First-principles data

MnRuAl2 in Fm-3m
functional: DFT (r2SCAN)
width of the hyperbolic range of photon energy: 0.00 eV
chroma C*: 6
lightness L*: 72
redness a*: -2
yellowness b*: 5
least plasma energy over polarisations: 4.73 eV

CuPdAl2O4 in R-3m
functional: DFT (r2SCAN)
width of the hyperbolic range of photon energy: 0.59 eV
chroma C*: 4
lightness L*: 47
redness a*: -4
yellowness b*: 0.0
least plasma energy over polarisations: 0.03 eV

Ti2Ge3Si in Pmma
functional: DFT (r2SCAN)
width of the hyperbolic range of photon energy: 0.00 eV
chroma C*: 1
lightness L*: 77
redness a*: 1
yellowness b*: -1
least plasma energy over polarisations: 1.89 eV

Mg2AlSiB4 in P-6m2
functional: DFT (r2SCAN)
width of the hyperbolic range of photon energy: 0.78 eV
chroma C*: 12
lightness L*: 82
redness a*: 7
yellowness b*: 9
least plasma energy over polarisations: 1.31 eV

Mg2PdAg in Fm-3m
functional: DFT (r2SCAN)
width of the hyperbolic range of photon energy: 0.00 eV
chroma C*: 18
lightness L*: 86
redness a*: 16
yellowness b*: 9
least plasma energy over polarisations: 8.31 eV

Sc8Sb2TeSeI8 in P2/m
functional: DFT (r2SCAN)
width of the hyperbolic range of photon energy: 0.63 eV
chroma C*: 13
lightness L*: 47
redness a*: 12
yellowness b*: -5
least plasma energy over polarisations: 0.04 eV

TiTa3S8 in P2/m
functional: DFT (r2SCAN)
width of the hyperbolic range of photon energy: 0.18 eV
chroma C*: 22
lightness L*: 72
redness a*: -6
yellowness b*: 21
least plasma energy over polarisations: 1.26 eV

LiGe in I41/amd
functional: DFT (r2SCAN)
width of the hyperbolic range of photon energy: 0.00 eV
chroma C*: 3
lightness L*: 79
redness a*: 2
yellowness b*: -3
least plasma energy over polarisations: 4.58 eV

CaLa3Te4 in Pm-3m
functional: r²SCAN+rVV10
width of the hyperbolic range of photon energy: 0.00 eV
chroma C*: 18
lightness L*: 41
redness a*: 16
yellowness b*: -9
least plasma energy over polarisations: 4.39 eV

Sn3Ge in P-4m2
functional: r²SCAN+rVV10
width of the hyperbolic range of photon energy: 0.00 eV
chroma C*: 5
lightness L*: 71
redness a*: 1
yellowness b*: -5
share of sunlight that a flat surface absorbs: 54 %

Li4ZrGa6Al9 in R-3m
functional: DFT (r2SCAN)
width of the hyperbolic range of photon energy: 0.00 eV
chroma C*: 1
lightness L*: 89
redness a*: 1
yellowness b*: 0.0
least plasma energy over polarisations: 4.98 eV

Nb3Mo2ReAl2 in C2
functional: DFT (r2SCAN)
width of the hyperbolic range of photon energy: 0.00 eV
chroma C*: 2
lightness L*: 79
redness a*: 1
yellowness b*: -1
least plasma energy over polarisations: 2.49 eV